formula & symmetry & system & method & avg. NN distance rNN [Å] & extent of the slab's atomic coordinates along the surface normal [Å] & minimum atomic pair distance r_min [Å] \\
\hline
BaCO3(001) surface & Pnma & 17.8 Å film & LDA & 1.559 & 16.03 & 1.273 \\
CdAg2Li(110) surface & Fm-3m & 6.9 Å film & PBEsol & 2.719 & 4.691 & 2.631 \\
hcp Pb & P63/mmc & (0001) surface, 11.7 Å film & PBEsol & 3.385 & 8.547 & 3.385 \\
HfZrN2 & P4/mmm & (110) surface, 4.6 Å film & PBE & 2.219 & 2.378 & 2.181 \\